Relaxed structures from a DFT study of Hf on In's site next to Mg on In's site in In2O3 (Ia-3)

They can include metastable forms and reference structures, such as a clean host or a free molecule. Learned potentials proposed many of the starting structures, and made any amorphous part.

A periodic cell (HfIn62MgO96, charge +1, net moment 1 μB), relaxed in HSEsol:
160
Lattice="-10.0584 0 10.0584 -10.0584 0 -10.0584 0 -10.0584 -10.0584" pbc="T T T"
In -10.418 -10.038 -17.585
O -8.875 -8.953 -16.645
O -11.644 -8.868 -16.234
In -10.113 -7.569 -15.448
In -7.555 -9.716 -15.092
O -13.532 -8.865 -13.958
O -8.969 -8.507 -13.909
O -11.15 -6.575 -13.884
O -6.22 -8.951 -13.541
In -12.559 -7.542 -12.564
In -7.552 -7.542 -12.585
In -10.384 -5.02 -12.556
O -11.24 -8.956 -11.605
O -8.87 -6.137 -11.608
O -6.126 -6.585 -11.259
O -8.495 -8.871 -11.162
O -13.981 -8.496 -11.244
O -3.904 -8.535 -11.232
O -11.612 -6.21 -11.16
O -11.168 -3.47 -11.238
In -10.055 -7.55 -10.395
In -12.571 -9.721 -10.052
In -7.548 -5.366 -10.071
In -12.576 -4.69 -10.052
Hf -2.514 -9.688 -10.032
In -15.093 -7.547 -9.711
In -5.011 -7.513 -9.719
In -10.057 -2.518 -9.715
O -16.653 -8.868 -8.955
O -13.541 -6.217 -8.951
O -8.507 -3.842 -8.956
O -11.676 -1.163 -9.005
O -6.543 -8.862 -8.95
O -11.16 -8.507 -8.865
O -1.136 -8.533 -8.911
O -8.955 -6.582 -8.872
O -3.467 -6.238 -8.943
O -13.984 -3.476 -8.873
O -3.771 -9.008 -8.583
O -13.903 -8.964 -8.497
O -16.285 -6.133 -8.499
O -6.228 -6.121 -8.523
O -11.245 -3.909 -8.504
O -8.914 -1.104 -8.505
In -5.334 -10.053 -7.568
Mg -2.474 -7.572 -7.598
In -7.534 -7.532 -7.556
In -4.693 -5.017 -7.611
In -17.615 -7.538 -7.534
In -12.572 -7.546 -7.544
In -14.756 -5.029 -7.539
In -9.717 -5.028 -7.546
In -12.579 -2.526 -7.534
In -7.554 -2.512 -7.542
O -8.831 -8.953 -6.576
O -1.295 -6.159 -6.589
O -11.241 -6.134 -6.584
O -16.283 -3.91 -6.582
O -6.21 -3.93 -6.593
O -13.9 -1.106 -6.59
O -4.024 -6.754 -6.334
O -16.198 -8.506 -6.221
O -6.035 -8.439 -6.247
O -13.981 -6.586 -6.218
O -8.953 -3.48 -6.217
O -11.165 -1.562 -6.238
O -11.594 -8.878 -6.133
O -18.62 -6.214 -6.127
O -8.495 -6.221 -6.134
O -3.492 -3.934 -6.145
O -13.546 -3.845 -6.131
O -6.584 -1.189 -6.132
In -10.05 -7.54 -5.373
In -15.092 -2.505 -5.368
In -5.034 -2.532 -5.372
In -7.545 -9.719 -5.022
In -12.573 -5.369 -5.034
In -2.445 -5.343 -5.006
In -17.617 -4.688 -5.034
In -7.542 -4.69 -5.033
In -12.569 -0.319 -5.044
In -15.097 -7.539 -4.698
In -10.061 -2.514 -4.695
In -5.041 -7.563 -4.604
O -13.536 -8.877 -3.926
O -16.648 -6.212 -3.938
O -6.585 -6.22 -3.908
O -11.611 -3.845 -3.929
O -1.536 -3.82 -3.913
O -8.504 -1.192 -3.926
O -8.963 -8.505 -3.832
O -11.161 -6.589 -3.843
O -16.197 -3.469 -3.847
O -6.134 -3.481 -3.844
O -3.92 -1.564 -3.832
O -13.979 -1.541 -3.849
O -6.233 -8.966 -3.473
O -13.906 -6.137 -3.482
O -3.828 -6.112 -3.547
O -18.928 -3.917 -3.47
O -8.869 -3.93 -3.48
O -11.246 -1.103 -3.487
In -12.58 -7.537 -2.537
In -7.562 -7.536 -2.498
In -15.432 -5.023 -2.523
In -10.398 -5.027 -2.517
In -5.37 -5.021 -2.515
In -17.598 -2.51 -2.512
In -12.572 -2.516 -2.519
In -7.547 -2.516 -2.516
In -2.507 -2.506 -2.506
In -14.74 -0.009 -2.503
In -9.717 -0.002 -2.518
In -4.699 -0.002 -2.538
O -13.902 -3.927 -1.555
O -3.842 -3.914 -1.559
O -6.189 -1.111 -1.553
O -11.312 -9.011 -1.501
O -8.875 -6.126 -1.537
O -16.281 -1.092 -1.547
O -6.13 -6.58 -1.189
O -11.167 -3.49 -1.185
O -8.943 -1.551 -1.185
O -19.017 -1.548 -1.185
O -8.544 -8.865 -1.098
O -11.612 -6.243 -1.118
O -16.64 -3.838 -1.107
O -6.583 -3.842 -1.103
O -13.532 -1.187 -1.103
O -3.429 -1.151 -1.06
In -10.059 -7.525 -0.318
In -15.092 -2.509 -0.345
In -5.033 -2.521 -0.337
In -7.549 -5.359 0.015
In -12.581 -4.716 -0.001
In -17.618 -0.336 0.008
In -7.533 -0.333 0
In -10.058 -2.519 0.336
O -8.52 -3.842 1.116
O -11.605 -1.19 1.108
O -8.972 -6.574 1.206
O -13.98 -3.459 1.179
O -16.21 -1.552 1.186
O -6.131 -1.549 1.184
O -11.256 -3.93 1.55
O -8.866 -1.094 1.551
In -9.765 -5.039 2.533
In -12.568 -2.525 2.51
In -7.55 -2.508 2.514
In -15.435 -0.007 2.516
In -10.389 -0.001 2.515
O -13.905 -1.143 3.483
O -8.964 -3.473 3.843
O -11.169 -1.561 3.844
O -6.573 -1.145 3.912
In -12.571 -0.345 5.024
In -10.046 -2.502 5.373
O -8.503 -1.181 6.137
O -11.245 -1.091 6.587
In -9.723 0 7.551

A periodic cell (HfIn62MgO96), relaxed in HSEsol:
160
Lattice="-10.0584 0 10.0584 -10.0584 0 -10.0584 0 -10.0584 -10.0584" pbc="T T T"
In -10.416 -10.027 -17.583
O -8.862 -8.953 -16.647
O -11.632 -8.867 -16.226
In -10.093 -7.55 -15.456
In -7.55 -9.714 -15.089
O -13.539 -8.871 -13.971
O -8.96 -8.503 -13.91
O -11.161 -6.591 -13.895
O -6.216 -8.951 -13.533
In -9.718 -10.055 -12.578
In -4.691 -10.056 -12.583
In -12.576 -7.541 -12.572
In -7.55 -7.54 -12.577
In -10.403 -5.035 -12.581
O -11.244 -8.954 -11.609
O -8.871 -6.133 -11.608
O -8.5 -8.872 -11.161
O -13.984 -8.506 -11.24
O -3.902 -8.526 -11.219
O -6.124 -6.588 -11.244
O -11.611 -6.212 -11.157
O -11.165 -3.472 -11.244
In -10.059 -7.544 -10.398
In -12.575 -9.719 -10.059
In -7.54 -5.372 -10.056
In -12.572 -4.686 -10.057
Hf -2.518 -9.676 -10.01
In -15.09 -7.545 -9.717
In -5.009 -7.51 -9.695
In -10.058 -2.518 -9.716
O -16.65 -8.87 -8.955
O -6.55 -8.864 -8.957
O -13.534 -6.212 -8.952
O -8.506 -3.843 -8.953
O -11.676 -1.161 -9
O -11.165 -8.505 -8.869
O -1.137 -8.529 -8.904
O -8.954 -6.585 -8.869
O -3.455 -6.252 -8.937
O -13.98 -3.473 -8.868
O -3.783 -9.015 -8.564
O -13.905 -8.955 -8.502
O -16.27 -6.134 -8.505
O -6.222 -6.127 -8.498
O -11.243 -3.907 -8.503
O -8.913 -1.105 -8.504
In -5.355 -10.053 -7.548
In -17.599 -7.536 -7.535
In -12.575 -7.544 -7.545
In -7.539 -7.545 -7.544
Mg -2.5 -7.521 -7.52
In -4.656 -5.07 -7.526
In -14.749 -5.03 -7.54
In -9.715 -5.03 -7.543
In -12.578 -2.521 -7.532
In -7.545 -2.518 -7.54
O -8.87 -8.955 -6.581
O -1.19 -6.154 -6.604
O -11.246 -6.13 -6.585
O -16.274 -3.923 -6.581
O -6.207 -3.932 -6.584
O -13.902 -1.106 -6.585
O -16.187 -8.507 -6.214
O -6.131 -8.515 -6.224
O -13.982 -6.584 -6.213
O -3.904 -6.612 -6.226
O -8.953 -3.478 -6.216
O -11.163 -1.56 -6.236
O -11.614 -8.869 -6.131
O -18.557 -6.219 -6.128
O -8.506 -6.219 -6.132
O -13.539 -3.845 -6.129
O -3.467 -3.839 -6.127
O -6.585 -1.189 -6.132
In -10.056 -7.545 -5.374
In -15.09 -2.51 -5.366
In -5.025 -2.524 -5.373
In -2.502 -5.404 -5.065
In -7.542 -9.72 -5.029
In -12.572 -5.37 -5.03
In -17.606 -4.689 -5.03
In -7.536 -4.689 -5.033
In -12.568 -0.314 -5.042
In -15.092 -7.539 -4.689
In -5.012 -7.535 -4.708
In -10.06 -2.513 -4.693
O -13.532 -8.87 -3.913
O -16.638 -6.213 -3.921
O -6.581 -6.217 -3.927
O -11.61 -3.845 -3.927
O -1.556 -3.85 -3.93
O -8.502 -1.188 -3.924
O -8.969 -8.51 -3.834
O -11.161 -6.588 -3.842
O -16.193 -3.475 -3.84
O -6.129 -3.473 -3.839
O -3.924 -1.551 -3.826
O -13.978 -1.549 -3.847
O -6.22 -8.949 -3.481
O -13.902 -6.134 -3.475
O -3.837 -6.126 -3.468
O -18.93 -3.924 -3.471
O -8.869 -3.925 -3.479
O -11.244 -1.105 -3.485
In -12.575 -7.534 -2.526
In -7.545 -7.542 -2.518
In -15.43 -5.026 -2.511
In -10.396 -5.026 -2.514
In -5.366 -5.031 -2.517
In -17.602 -2.513 -2.514
In -12.575 -2.517 -2.514
In -7.541 -2.516 -2.515
In -2.511 -2.521 -2.519
In -14.75 0.001 -2.517
O -11.31 -9.01 -1.496
O -8.872 -6.133 -1.549
O -13.899 -3.932 -1.548
O -3.845 -3.901 -1.547
O -16.28 -1.099 -1.548
O -6.19 -1.108 -1.548
O -6.138 -6.582 -1.186
O -11.168 -3.489 -1.185
O -19.019 -1.55 -1.184
O -8.945 -1.552 -1.187
O -8.538 -8.869 -1.104
O -11.606 -6.238 -1.112
O -16.643 -3.84 -1.102
O -6.58 -3.842 -1.104
O -13.539 -1.19 -1.104
O -3.423 -1.143 -1.055
In -10.053 -7.53 -0.316
In -15.088 -2.518 -0.333
In -5.029 -2.516 -0.335
In -7.544 -5.366 0.005
In -12.584 -4.718 0.018
In -17.616 -0.338 0.005
In -7.537 -0.335 0.003
In -10.06 -2.519 0.338
O -8.51 -3.845 1.11
O -11.612 -1.186 1.105
O -8.948 -6.581 1.194
O -13.99 -3.483 1.194
O -16.209 -1.55 1.188
O -6.133 -1.551 1.187
O -11.248 -3.919 1.547
O -8.869 -1.1 1.55
In -9.74 -5.039 2.528
In -12.576 -2.52 2.513
In -7.548 -2.516 2.516
In -15.433 -0.002 2.516
In -10.4 -0.002 2.514
O -13.903 -1.103 3.484
O -8.956 -3.475 3.844
O -11.165 -1.551 3.845
O -6.582 -1.187 3.922
In -12.573 -0.341 5.027
In -10.062 -2.521 5.37
O -8.51 -1.187 6.136
O -11.249 -1.099 6.587
In -9.724 -0.002 7.547
